DFT results

CsAu (Pm-3m) (on the lattice of RbAu) was studied in GGA-PBE, where its theoretical band gap equals 0.88 eV. As measured, unstrained CsAu (CsCl type, Pm-3m) has an optical gap of 2.6 eV (298 K).